Q: What does LDA give for the GaAg₂Ca(100) surface (Pnma, orthorhombic) (11.6 Å slab) (remark: doubtful: it includes the strain energy of another functional's geometry)?
A: The surface energy is 1.12 J/m2.

Measurements on undoped CdCu2SiS4 (wurtz-stannite, Pmn21) find a band gap of 2.45 eV (300 K, indirect).
Q: What does B3LYP give for Zr incorporated on the Cu sublattice (ZrCu) in wurtz-stannite CdCu₂SiS₄ (25% Zr doping) (remark: doubtful: a hybrid seldom loses a moment, so this one has probably kept a false state from its start)?
A: The calculated widest gap near the Fermi level is 0.422 eV, the calculated gap between filled and empty levels is 0.000 eV, the net spin moment of the cell is 0.000 μB and the largest spin moment on one atom is 0.000 μB.

Q: What does r2SCAN give for Ir incorporated on the Ge sublattice (IrGe) in stannite-type ZnCu₂GeSe₄ (1 out of 4)?
A: The lattice constant a is 5.594 Å, the lattice constant c is 11.09 Å, the mean distance from the doped site to its 4 nearest neighbours is 2.382 Å and the change in volume per atom is -0.374 %.

Task: estimate the r2SCAN+SOC result for MgLa2Cu3Zn4 (P-4m2).
Answer: density of states within about 0.4 eV of the Fermi level 0.687 states/eV per atom

Q: What does r2SCAN give for InNiCoHf (F-43m, cubic)?
A: The magnetic moment is 0.49 μB/atom.

Task: estimate the r2SCAN result for RuNb₃ (Cmcm, orthorhombic).
Answer: formation energy -0.24 eV/atom

Task: estimate the r2SCAN+D4 result for Al incorporated on the Cd sublattice (AlCd) in CdNa₂STe (P3m1, trigonal) (1 out of 9).
Answer: substitution energy 0.99 eV

Q: What does r2SCAN give for Se incorporated on the C sublattice (SeC) (next to 6 Ta) in Nb₃Ta₂C₂N₃ (P3m1, trigonal) (1 out of 8)?
A: The density of states within about 0.4 eV of the Fermi level is 0.388 states/eV per atom.

Task: estimate the r2SCAN result for a neutral Ta monovacancy (VTa) in AlNiTa₄ (P4/mcc, tetragonal) (24-atom supercell) (remark: doubtful: the average over energy may be far from the value at the Fermi level itself, and can even change the other way).
Answer: density of states within about 0.4 eV of the Fermi level 0.752 states/eV per atom

Q: What does r2SCAN give for a neutral Pd monovacancy (VPd) (9-fold site) in Bi₂Pd₄Ca₃ (C2/m, monoclinic) (36-atom supercell, referenced to the pure elements)?
A: The formation energy is 0.96 eV.

Task: estimate the r2SCAN+rVV10 result for a freestanding sheet of SnGeO₃ (P2₁/c, monoclinic) (1-layer-thick film).
Answer: electron effective mass 0.67 m_e

Task: estimate the MS-PBEl result for NiV (P4/nmm, tetragonal).
Answer: density of states within about 0.4 eV of the Fermi level 0.876 states/eV per atom

Q: What does optB88-vdW give for a (100)-oriented film of CuPt₂Hf (film thickness ca. 8 Å, Miller indices {110} referred to the underlying tetragonal lattice)?
A: The work function is 4.91 eV.

Q: What does PET-MAD-S 1.6 (machine-learned potential) give for a neutral Ti vacancy in Ti2NbAl9 (I4/mmm) (48-atom cell, from the pure elements)?
A: The formation energy is 2.95 eV.

Task: estimate the optPBE-vdW result for Al incorporated on the Pt sublattice (AlPt) (next to 8 Pt and 4 Zn) in ZnPd₂Pt₅ (I4/mmm, tetragonal) (1 out of 25).
Answer: density of states within about 0.4 eV of the Fermi level 0.990 states/eV per atom

Q: What does HISS give for the RbBS₃(001) surface (P2₁/c, monoclinic) (8.4 Å slab)?
A: The ionization potential is 5.79 eV.

Task: estimate the PBEsol result for a neutral Cu interstitial in In3Ga2P4As (Cm) (30-atom cell, from the pure elements) (remark: doubtful).
Answer: formation energy 1.46 eV

Q: What does HSE06 give for VMoS₂Se₂ (P-6m2, hexagonal)?
A: The density of states within about 0.4 eV of the Fermi level is 0.153 states/eV per atom, the spin polarisation near the Fermi level is 24.97 % and the largest spin moment on one atom is 1.163 μB.

Q: What does mTASK give for the PbLaO₂Cl(010) surface (P2₁/m, monoclinic) (8.2 Å slab)?
A: The ionization potential is 4.95 eV.

Task: estimate the PBEsol result for a (110)-oriented film of InFeTi₂ (~8 Å thick, indexed on the ordered crystal's axes, outermost In replaced by Al).
Answer: mean distance to the nearest neighbour 2.509 Å, height between the outermost atoms 6.097 Å and distance from a replaced site to the nearest atom of the rest of the film 2.819 Å

Task: estimate the PBEsol result for the FeSbSe(010) surface (P2₁/c, monoclinic) (12.1 Å slab).
Answer: surface energy 1.16 J/m2

Task: estimate the BEEF-vdW result for a neutral Al monovacancy (VAl) (site 2 of 3) in Al₃GaIn₃N₇ (R3m, rhombohedral) (42-atom supercell) (remark: doubtful: the moment doesn't fit the electron count, so bands are partly filled on this k-mesh).
Answer: net spin moment of the cell 2.773 μB and largest spin moment on one atom 0.503 μB

Task: estimate the HSE06 result for a (110) film of MoRu2Al (about 8 Å thick, with Co for the outermost Ru).
Answer: magnetic moment 0.36 μB/atom

Task: estimate the HSE06 result for Ga₂ScF₉ (P-3m1, trigonal) (remark: doubtful: it includes the strain energy of another functional's geometry).
Answer: energy of mixing from ScF3 and GaF3 in the Pm-3m structure -6.738 meV/atom